DFT results

rhombohedral La₄CuAl₃O₁₂ (R3̄c, rhombohedral) by DFT (r2SCAN) → bulk modulus 193 GPa
TiSi2 (I4/mmm), (110) surface by DFT (r2SCAN) (remark: on (110), next to Si and Ti) → energy of H2's fragments side by side in r2SCAN -0.49 eV
cubic HfSeS (F4̄3m, cubic) by r2SCAN+rVV10 → energy of formation -1.66 eV per atom
hexagonal Zr₂IrAl₃ (P6₃/mmc, hexagonal) by DFT (r2SCAN) → energy of formation -0.84 eV per atom